Simulation summary

According to r²SCAN+U+rVV10, Cs3TiCl6 (C2/c) has a volume of 32.1 A^3/atom. At the r2SCAN level, Rb2LiNd(BO3)2 (Pbcm, orthorhombic) (remark: 4f levels left out) shows a convex hull distance ΔE_hull of 0.0 meV/atom and a ρ_calc of 4.18 g/cm3. At the r2SCAN level, MnFe3Al2 (Cmmm, orthorhombic) shows an interband ε2 at 0.5 eV of 75, an interband ε2 at 0.75 eV of 56, an interband ε2 at 1 eV of 43, an interband ε2 at 1.25 eV of 36, an interband ε2 at 1.5 eV of 28 and an interband ε2 at 2 eV of 19. At the r2SCAN level, Ca2PdPt4Ga3 (P-4m2, tetragonal) shows an abs. cross section per particle volume (small sphere in water, 400–700 nm) of 20 μm²/μm³ and an abs. cross section per particle volume (small sphere in water, 700–1350 nm) of 5.1 μm²/μm³. At the r2SCAN level, Ga3Al11 (Immm, orthorhombic) shows a bandwidth of hyperbolic dispersion of 0.00 eV and an average interband contribution to Im(ε) in the 800–2500 nm range of 120. According to r2SCAN, FeRh7 (Fm-3m, cubic) has a bulk modulus B of 265 GPa. According to r²SCAN+U, LiMnCrF6 (P-31c) has a site-averaged Mn spin moment (incl. induced contributions) of 5 μ_B and a site-averaged Cr spin moment (incl. induced contributions) of 3 μ_B. At the r²SCAN+rVV10 level, AcS2 (P2_1/c, monoclinic) shows a me* (3° from [001]) of 0.34 mₑ, an electron m* (∥ b) of 0.36 mₑ and an effective mass of electrons at an angle of 3° to the normal of the (100) plane of 0.58 mₑ.